DFT results

1. tetragonal RbZn₄As₃ in P4/mmm, (001)-plane biaxial strain: +1%, cell clamped out of plane: DFT-PBEsol (remark: doubtful: differences from other cells or methods may come from unequal k-meshes, smearings or other settings) minimum optical phonon frequency ω_min at the Γ point (imaginary modes negative) 19.73 cm^-1